First-principles data

Calculations on InAlO3 (R3c) with PBE (remark: without LO-TO splitting) yield a maximum zone-center phonon frequency (no LO-TO splitting) of 656 cm⁻¹.